We ran RPBE//r2SCAN+rVV10 on the reaction NH2* + H* → NH3(g) (recombinative desorption) at an adatom and the nearest rest atom (N-H and Al-NH2) on otherwise H-covered AlN(0001)-2×2 with N adatoms (A_cell = 1.00 nm²) (remark: not checked against measurements) and found that its reaction energy to the separated products is 3.00 eV, its reaction energy (to the adsorbed products, before desorption) is 1.78 eV and its gaseous product desorption energy is 1.22 eV.
We ran ωB97M-V//ωB97X-D3(BJ) on the gas-phase dissociation MoCpF → MoF + Cp (remark: not checked against measurements) and found that its bond strength (BDE, 0 K) is 4.02 eV.
When an O atom (bonded to 2 In and 1 Zn at 1.87 to 2.15 Å) in a-InGaZnO₄ cooled at a rate of 270 × 10¹² K/s (defect-free, melt-quenched sample 5) is calculated with HSE06 on r2SCAN geometries (remark: such values missed their lab check; a learned potential made the glass), the ¹⁷O quadrupolar coupling constant C_Q is 2.81 MHz.
When an adlayer of atomic P on Si-terminated IrSi(011) (axes b < a < c) (slab cell with a surface area of 1.57 nm²) is calculated with r2SCAN+rVV10//rev-vdW-DF2 (remark: not checked against measurements; the surface itself rearranges; lies above a mixture of thinner and denser layers in rev-vdW-DF2), the E_f per adsorbate at 11.4 nm⁻² (average, referenced to PH₃(g) and H₂(g)) is -0.79 eV.
We ran rev-vdW-DF2 on MoOCl₄* dissociation into MoCl₄* and O* on the Si-terminated (112) surface of tetragonal MoSi₂ with 19.4 preadsorbed Mo atoms per nm² (slab cell with a surface area of 1.24 nm²) (remark: this method missed its lab check on clean surfaces' barriers; the barrier may be far too high, as the path may not begin at the reactant's lowest pose; the surface itself rearranges; the layer rearranges into a lower form than its reference; only an estimate, as no saddle converged; the clean surface's value is doubtful) and found that its ΔEa,app (covered − clean), with gas-phase reference states is -4.72 eV.
We ran CCSD(T)//ωB97X-D3(BJ) on the gas-phase dissociative ionization e⁻ + PO(OMe)2 → P(OMe)2⁺ + O + 2 e⁻ (remark: not checked against measurements) and found that its thermochemical threshold Eth(0 K) is 11.81 eV.
We ran RPBE//r2SCAN+rVV10 on the reaction AlMe3 → C3H8Al* + H* (by C-H scission; AlMe3 = trimethylaluminium) on clean (110) facet of Mo (in-plane cell area 1.12 nm²) (remark: r2SCAN+rVV10 missed its lab check on barriers; a lower path may exist) and found that its transition-state energy referenced to the reactants at infinite separation is 0.01 eV.
We ran scalar-relativistic LDA on the sodium–potassium neutral-atom pair in isolation (vs. Ecm, classical scattering on the repulsive part of V(r), lowest state found) (remark: not checked against measurements) and found that its cross section for momentum transfer at an energy of 100 eV is 2.88 Å², its cross section for momentum transfer at an energy of 300 eV is 1.47 Å², its cross section for momentum transfer at an energy of 1000 eV is 0.679 Å² and its cross section for momentum transfer at an energy of 3000 eV is 0.276 Å².